- 4H-SiC, Ar at an interstitial site: DD-RSH-CAM shortest Ar–C separation, defect charge +2 1.73 Å, shortest Ar–C separation, defect charge +1 2.01 Å, shortest Ar–Si separation, defect charge 0 2.01 Å